Calculated properties

r²SCAN run on Ba7 Bi4 O1 (C2/m, no. 12) finished: r²SCAN bandgap excluding SOC = 1.18 eV
r2SCAN+rVV10 run on Bi1 F1 Pb1 S2 (P4/nmm, no. 129) finished: calculated smallest valence-to-conduction band separation at the same k-point = 1.25 eV, calculated Eg^SOC = 0.62 eV
r²SCAN run on Pt1 Sc1 (Pnma, no. 62) finished: elastic stiffness C11 = 134 GPa, elastic stiffness C12 = 111 GPa, elastic stiffness C13 = 104 GPa, elastic stiffness C22 = 209 GPa, elastic stiffness C23 = 131 GPa, elastic stiffness C33 = 185 GPa
r²SCAN run on Al2 C1 Hf4 N1 (P-3m1, no. 164) finished: plasma frequency ωp = 3.94 eV, square root of the mean-square Fermi velocity = 5.15 ×10⁵ m/s, ρ0 × λ = 17.2 ×10⁻¹⁶ Ω m², lowest free-carrier plasma energy = 3.57 eV, maximum plasma energy ħω_p = 4.11 eV, product of resistivity and electron mean free path along the most favourable axis = 17.2 ×10⁻¹⁶ Ω m²